First-principles data

Formula, Functional, min. d(Re-Br) (central atom–ligand) [angstrom], Longest Re–Br distance from central atom to ligand [angstrom], IAO atomic charge at the Re center [e], q(Re) of the central atom from Bader analysis [e]
gaseous ReBr5, PBE0-D3(BJ), 2.350, 2.449, 1.00, 1.59